Simulation summary

At the r²SCAN+rVV10 level, the reaction O-In(acac)2* + H2O → O-In(OH)(acac)* + Hacac (co-reactant's ligand exchange; following O-H* + In(acac)3 → O-In(acac)2* + Hacac; the grafted In is bonded to one O and one OH of the surface) on α-cristobalite SiO2(101) surface with 4.9 single silanol groups/nm² (computational cell spanning 1.63 nm^2) (remark: not checked against measurements) shows a reactant adsorption energy (negative if bound) of -0.95 eV, a final-state energy with the by-product desorbed, referenced to the isolated reactants of 1.50 eV, an E(separated products) − E(separated reactants) at the best site found of 0.93 eV, an energy of reaction with all products still adsorbed, relative to the isolated reactants of 0.08 eV and a ΔE for desorption of the volatile product of 1.42 eV.